Computed values

AgCuAl2Se4 (space group I-42m)
functional: DFT-r2SCAN
θD^el: 257.8 K

AlAuSe2 (space group C2/c)
functional: PET-OMat-S (machine-learned potential)
θD^el: 225.5 K

CdNbAu2 (space group P4/mmm)
functional: BEEF-vdW
θD^el: 209.8 K

PbCaK2O4 (space group P2/m)
functional: HISS+SOC
θD^el: 404.3 K

RhWTi2 (space group P4/mmm)
functional: DFT-HSE06
θD^el: 376.8 K

Li2InAlSe4 (space group I-4)
functional: DFT-PBEsol
θD^el: 222.4 K

Co3Pt3Ni2 (space group Fmmm)
functional: PET-OMat-S (machine-learned potential)
θD^el: 377.1 K

Nb3Ru (space group P4/mmm)
functional: DFT-PBEsol
θD^el: 367.0 K

La2PSe (space group R-3m)
functional: DFT-PBEsol
θD^el: 294.7 K

Li6TePo2 (space group Immm)
functional: optB88-vdW
θD^el: 226.1 K

Al5P3As2 (space group Cm)
functional: MACE-MPA-0 (machine-learned potential)
θD^el: 449.6 K

InCsTe2 (space group I-4m2)
functional: DFT-PBEsol
θD^el: 148.2 K

CsY2RbS4 (space group P-6m2)
functional: DFT-PBEsol
θD^el: 288.6 K

NaGeCl3 (space group R3c)
functional: DFT-PBEsol
θD^el: 147.6 K

SnPb2MgS4 (space group P2/m)
functional: PET-OMat-S (machine-learned potential)
θD^el: 255.4 K

CsClI6 (space group R-3m)
functional: DFT (LDA)
θD^el: 113.7 K

ThAgLiRb2O4 (space group Cm)
functional: MACE-MPA-0 (machine-learned potential)
θD^el: 179.7 K

BaNa4P2 (space group R-3m)
functional: DFT-PBEsol
θD^el: 296.3 K

AlLiCs2H6 (space group P-3m1)
functional: DFT-PBEsol
θD^el: 270.6 K

Rb2CuAgZn2Se4 (space group C2/m)
functional: PET-MAD-S 1.6 (machine-learned potential)
θD^el: 141.7 K

Y4AsP2Se (space group P2/m)
functional: DFT-PBEsol
θD^el: 394.3 K

Sr2SbI (space group R-3m)
functional: DFT-PBEsol
θD^el: 173.8 K

GeSi4C (space group Imm2)
functional: PET-OMat-S (machine-learned potential)
θD^el: 577.8 K

PdRbCsCl4 (space group Pmmm)
functional: DFT-PBEsol
θD^el: 149.6 K